triclinic C6H22Br4N2Sn (space group No. 2), at 1 GPa by HSE06+D3(BJ) -> calculated band gap 5.25 eV
cubic Cu2MnGa (space group No. 225) by r2SCAN-L -> calculated band gap 0.00 eV
monoclinic FeNb2S6 (space group No. 8), +0.8% [010] uniaxial strain by HSE06+D3 -> calculated band gap 1.87 eV
tetragonal Al2GeS (space group No. 122), at 6 GPa by HSE06 hybrid DFT -> calculated band gap 1.62 eV
tetragonal Ta8Ru3Zn (space group No. 123), at 12 GPa by DFT-LDA -> calculated band gap 0.00 eV
tetragonal BaCaMnO4 (space group No. 107), in the BaSrMnO4 lattice by PBEsol+DMFT -> calculated band gap 1.24 eV
trigonal Ga3Se2S (space group No. 156), (0001) biaxial strain, ε = -0.75% by HSE06+D3 -> calculated band gap 2.18 eV
orthorhombic Mn3FePt2Ni6 (space group No. 25) by r2SCAN meta-GGA -> calculated band gap 0.00 eV
cubic Pt7In (space group No. 225) by HSE06 hybrid DFT -> calculated band gap 0.00 eV
tetragonal CrNb4 (space group No. 87) by HSE06 hybrid DFT -> calculated band gap 0.00 eV
monoclinic PtRu2NiGe4 (space group No. 6) by HSE03 -> calculated band gap 0.00 eV
monoclinic Ta2O5 (space group No. 12), (010) biaxial strain, ε = -1.5% by HSE06 hybrid DFT -> calculated band gap 4.70 eV; vs measured: Ta2O5 (phase not stated): band gap 4.0 eV (n-type)
trigonal Pt3TeS3Se2 (space group No. 156), (0001) biaxial strain, ε = -1% by r2SCAN+D3(BJ) -> calculated band gap 0.00 eV
RaSrSTe (space group Cm) by HSE06 hybrid DFT -> calculated band gap 2.50 eV
rhombohedral Mg7Se5Te2 (space group No. 160) by WC -> calculated band gap 1.63 eV
cubic VCo2Pb (space group No. 225) by HSE12s -> calculated band gap 0.00 eV